Calculated properties

Crystal & Method & Remark & Calculated optical band gap E$_g$ from the Tauc plot [eV] & Real part of the refractive index at 633 nm \\
\hline
Si-Y-Sr-O glass (cation ratio Si:Y:Sr = 59:30:11) & r2SCAN with HSE06's shift & a learned potential made the glass & 6.389 & 1.671 \\